BEEF-vdW predicts that neutral V<sub>O</sub> (next to 2 Ga and 1 Sb) in Ga<sub>2</sub>MnO<sub>8</sub>Sb (Cmmm) (24-atom simulation cell) has a density of electronic states g(E) within roughly 0.4 eV on either side of the Fermi level of 0.023 states/eV per atom, a spin polarization P close to the Fermi level of 15.19 %, a net spin magnetic moment per cell of 6 μB and a largest atomic spin magnetic moment of 2.737 μB.